Computed values

When WZnBa₂O₆ in Fm-3m (temperature: 300) is calculated with Boltzmann equation in PET-MAD, on a structure that the potential relaxed and DFT didn't, the mean lattice thermal conductivity at 300 K by the Boltzmann equation in a learned potential is 4.83 W/(m K), the lattice thermal conductivity in its best direction at 300 K by the Boltzmann equation in a learned potential is 4.83 W/(m K), the lattice thermal conductivity in its worst direction at 300 K by the Boltzmann equation in a learned potential is 4.83 W/(m K), the ratio of the best direction's lattice thermal conductivity to the worst's at 300 K by the Boltzmann equation in a learned potential is 1.00, the mean lattice thermal conductivity with one isotope of each element at 300 K by the Boltzmann equation in a learned potential is 4.87 W/(m K) and the mean width of the phonons, as a share of their frequency, at 300 K by the Boltzmann equation in a learned potential is 2.06 %. When BeSiO₃ in Ibam (temperature: 300, grain: 20) is calculated with Boltzmann equation in PET-MAD, on a structure that the potential relaxed and DFT didn't, the mean lattice thermal conductivity at 300 K by the Boltzmann equation in a learned potential is 26.04 W/(m K), the lattice thermal conductivity in its best direction at 300 K by the Boltzmann equation in a learned potential is 30.59 W/(m K), the lattice thermal conductivity in its worst direction at 300 K by the Boltzmann equation in a learned potential is 22.26 W/(m K), the ratio of the best direction's lattice thermal conductivity to the worst's at 300 K by the Boltzmann equation in a learned potential is 1.37, the mean lattice thermal conductivity with one isotope of each element at 300 K by the Boltzmann equation in a learned potential is 26.14 W/(m K) and the mean width of the phonons, as a share of their frequency, at 300 K by the Boltzmann equation in a learned potential is 0.85 %.